Computed values

formula; space group; theory; remark; magnetic moment per atom [μB per atom]; experiment
rhombohedral LaFeO3; R-3c; r2SCAN+U; -; 0.00; LaFeO3 (orthorhombic perovskite, Pnma): saturation moment per atom 0.0088 μB (single crystal, in a saturating field, weak ferromagnetic moment of canted antiferromagnet, bulk)
TaNi₂Te₂; Pnma; r2SCAN+rVV10; -; 0.00; -
ordered HgTe₀.₂₅S₀.₇₅; R3m; r2SCAN+rVV10; -; 0.00; -
Ca3Ga4O9; Cmm2; r2SCAN+rVV10; -; 0.00; -
DyOF; R-3m; r2SCANh; 4f moments left out; 0.00; -
PrRu₃B₂; P6/mmm; r2SCAN; 4f moments left out; 0.00; -
CdGeN2; Pna21; r2SCAN+rVV10; -; 0.00; -
La₂Ir₅B₄; Fmmm; r2SCAN; -; 0.00; -